Calculated properties

amorphous phase of InGaZnO4 (270 K/ps quench), O atom (bonded to 2 Ga and 1 Zn; 3.35 Å from the defect) at interstitial H (charge -1; as a hydroxyl; nearest metals Zn at 2.4 Å, Zn at 2.4 Å, In at 2.5 Å, Ga at 2.6 Å and In at 2.6 Å) by r2SCAN (remark: not checked against measurements; a learned potential made the glass; metals trap two of the electrons, and in HSE06 such forms are almost never as stable as charge +1; without the cell's charged background, about 0.2 eV higher per unit of positive charge; with the core hole its sign may differ) → initial-state O 1s binding-energy shift (relative to its element's mean in the defect-free film) 0.44 eV, initial-state O 1s binding-energy shift (relative to the same atom without the defect) 0.24 eV